DFT results

Crystal & Space group & System & Functional & Result \\
\hline
Ti5In4Ga & P4/mmm, No. 123 & +3% axial strain along [110] at fixed cross-section & PBEsol & density of states within about 0.2 eV of the Fermi level 0.853 states/eV per atom; uniaxial stress, positive in tension 4.805 GPa \\
Co5Ni4 & I4/mmm, No. 139 & shear strain of +2.25% between the [001] and [110] directions & PBEsol & density of states within about 0.2 eV of the Fermi level 1.024 states/eV per atom; spin polarisation near the Fermi level -69.90 %; largest spin moment on one atom 1.637 μB; energy relative to the unstrained cell 2.853 meV/atom; shear stress 3.857 GPa \\
Co2Pd6Ni & Fmmm & - & r2SCAN & density of states within about 0.2 eV of the Fermi level 0.789 states/eV per atom; spin polarisation near the Fermi level -59.39 %; largest spin moment on one atom 2.240 μB \\
Zn3Al4Ga & R-3m, No. 166 & shear strain of +1.2% between the [1-100] and [11-20] directions & vdW-DF3-opt2 & density of states within about 0.2 eV of the Fermi level 0.344 states/eV per atom \\